1. rock-salt tantalum carbide (Fm3̄m, no. 225): revPBE formation energy -0.66 eV per atom; vs experiment: formation enthalpy -34 kcal/mol (298 K)
2. KVSe2 (C2/c): PBE (remark: doubtful: it includes the strain energy of another functional's geometry) formation energy -0.90 eV per atom